DFT results

[r2SCAN] V8Ir (space group R-3), without spin polarization: calculated band gap = 0.00 eV
[r2SCAN+U] FeSbO4 (space group Cmmm): calculated band gap = 2.33 eV
[r2SCAN+rVV10] Cs2KCdCl5 (space group Pmm2): calculated band gap = 3.66 eV
[r2SCANh] VO2(M): calculated band gap = 1.68 eV; vs lab value: band gap = 0.6 eV
[HSE06] LiZn2AlSe4 (space group I-42m): calculated band gap = 3.16 eV
[HSE06] LiLuSe2 (space group R-3m): calculated band gap = 2.50 eV
[HSE06] AgAlSiS4 (space group I-4): calculated band gap = 3.65 eV
[r2SCAN] KB2PO6 (space group Cc): calculated band gap = 7.03 eV
[r2SCAN] TlBi (space group P4/mmm): calculated band gap = 0.00 eV
[r2SCANh] Cs2PbMnF6 (space group Fm-3m): calculated band gap = 4.40 eV
[HSE06] PdVO3 (space group Cmcm): calculated band gap = 2.06 eV
[DD-r2SCANH with spin-orbit coupling] Sr2ClF3 (space group P-3m1): calculated band gap = 9.73 eV